Crystal & Symmetry & Case & Functional & Remark & Result \\
\hline
Al4SiO8 & C2/m & - & DD-RSH-CAM & - & calculated smallest vertical gap relative to the band gap E$_{g}$, both from DD-RSH-CAM 0.05 eV \\
CaHgC$_{4}$ & P6/mmm & - & r²SCAN+rVV10 & - & area-averaged γ of the equilibrium crystal shape (ECS) 1.01 J/m²; percentage area of the main crystallographic form in the equilibrium habit 49 %; equilibrium morphology flatness 3.97; crystal elongation from the Wulff construction 1; sphericity of the equilibrium crystal shape 0.71; nanoparticle formation energy (size 5 nm) -0.040 eV atom⁻¹ \\
CuGeO3 & C2/m & (100) surface & r²SCAN+U+rVV10 & - & surface energy γ 0.2 J/m² \\
NiAs & Cmcm & - & r2SCAN & - & magnetic moment per atom 0.0 μB/atom \\
orthorhombic yttrium indate & - & - & r²SCANh & - & E$_{form}$ -2.8 eV atom⁻¹ \\
Cs2GaTaSe4S & C2 & elements: metals & r²SCAN+rVV10 & - & minimum swap energy ΔE$_{swap}$ over pairs of unlike atoms 1.65 eV \\
Ni$_{4}$Ir$_{2}$Pt$_{4}$Cu$_{18}$Ga$_{4}$C & P2/m & NM calculation & r²SCAN+rVV10 & - & D$_{calc}$ 11.76 g/cm^3; cohesive energy 4.76 eV atom⁻¹; N(E$_{F}$) 0.29 per eV per atom \\
Pb$_{18}$PtZr$_{5}$Ti$_{12}$O$_{54}$ & Pm & - & r2SCAN & - & magnetic moment per atom 0.0 μB/atom \\
BiSc$_{3}$Ti$_{5}$O$_{16}$ & C2/m & - & r2SCAN & - & E$_{form}$ -3.2 eV atom⁻¹ \\
La$_{2}$LuAlSi$_{2}$O$_{10}$ & P$\bar{1}$ & - & r2SCAN & - & atomic volume 13 Å^3/atom \\
BaHf6N9 & P-1 & - & r2SCAN & - & magnetic moment per atom 0.0 μB/atom \\
Ag$_{3}$SiO$_{4}$ & R3c & - & r2SCAN & - & atomic volume 13 Å^3/atom \\
Ca$_{4}$LaV$_{3}$O$_{13}$ & P2$_{1}$/m & - & r²SCAN+U & - & E$_{form}$ -3.1 eV atom⁻¹ \\
ScMg$_{2}$Ni & P4mm & - & r2SCAN & - & magnetic moment per atom 0.0 μB/atom \\
ScZr$_{2}$Co$_{4}$Ge$_{2}$Si$_{2}$ & Immm & - & r2SCAN & - & E$_{form}$ -0.7 eV atom⁻¹ \\
VBO4 & I-4 & - & HSE06 & - & calculated minimum vertical gap between the valence and conduction bands 4.63 eV; D$_{calc}$ 2.38 g/cm^3; energy relative to competing phases -8 meV atom⁻¹ \\
Cu$_{4}$Si & P2$_{1}$3 & - & RPBE & +3.24 eV on another face & C adsorption energy (RPBE) 3.49 eV \\
NaCuO2 & C2/m & - & r²SCAN+U+rVV10 & - & modulus of elasticity in shear 51 GPa; Young's modulus E 127 GPa \\
Mg$_{5}$Cr$_{7}$O$_{16}$ & Cmm2 & - & r2SCAN & - & D$_{calc}$ 4.26 g/cm^3; cohesive energy 5.44 eV atom⁻¹; N(E$_{F}$) 0.144 per eV per atom \\
Mg$_{2}$CuZn$_{3}$ & P4$_{3}$32 & - & r2SCAN & - & magnetic moment per atom 0.0 μB/atom \\
Bi2OS2 & P4/nmm & - & rev-vdW-DF2 & - & E$_{form}$ -0.8 eV atom⁻¹ \\
ScHfVMo3C6 & P-6c2 & (11-20) surface & r2SCAN & - & surface energy γ 2.6 J/m² \\
BiCu$_{16}$Zn$_{8}$Si$_{7}$Te$_{31}$I & Cm & - & HSEsol & - & E$_{form}$ -0.3 eV atom⁻¹ \\
BaY2Te4 & Pnma & - & HSEsol & - & calculated band gap 1.3 eV \\
Sc$_{3}$TiAs$_{4}$ & P6$_{3}$/mmc & - & r2SCAN & - & modulus of elasticity in shear 65 GPa; Young's modulus E 159 GPa \\
GeSi$_{7}$ & R$\bar{3}$m & - & r2SCAN & - & magnetic moment per atom 0.0 μB/atom \\
α-tellurium(IV) oxide & P4$_{1}$2$_{1}$2 & (101) surface & r²SCAN+rVV10 & - & ionization potential (IP) 6.4 eV \\
BaSc$_{2}$Te$_{4}$ & Cmcm & - & r2SCAN & - & atomic volume 32 Å^3/atom \\
Cu$_{2}$Ti$_{3}$Ta$_{2}$O$_{13}$ & C2/c & - & r²SCAN+U & - & D$_{calc}$ 6.45 g/cm^3; energy relative to competing phases 28 meV atom⁻¹ \\
Ti$_{4}$NiCd$_{4}$ & I4/mmm & (310) surface & r2SCAN & - & E$_{vac}$ − E$_{F}$ 4.0 eV \\
Ga23Si2As12P11 & Cm & - & HSE06 & - & atomic volume 22 Å^3/atom \\
BeThN$_{2}$ & Pnma & - & DD-RSH-CAM with spin-orbit coupling & - & calculated band gap 2.5 eV \\